Simulation summary

compound  symmetry  system  method  remark  result
MgZrPdZn  F-43m, #216  -  r2SCAN  -  computed energy band gap 0.0 eV
MgCu2V2O8  C2/m, #12  hafnium substituting for vanadium, 1 in 4  PBEsol  not the ground state  DOS near EF (about ±0.4 eV) 0.194 states/eV per atom; spin polarization near the Fermi level 45.51 %; total magnetization of the cell 3 Bohr magnetons; largest single-site spin moment (m_max) 0.512 Bohr magnetons
12H-CdI2  P-3m1, #164  2D sheet, 1 layer  rev-vdW-DF2  -  formation energy from the elements -0.8 eV/atom
vacancy-ordered double perovskite Cs2HfBr6  -  -  PBEsol  -  volume 35 Å3/atom